Calculated properties

LiHoS₂ (space group No. 166) | DFT (r2SCAN) | in-plane (ab) electron effective mass 0.43 m_0 | electron effective mass me* along the c direction 0.55 m_0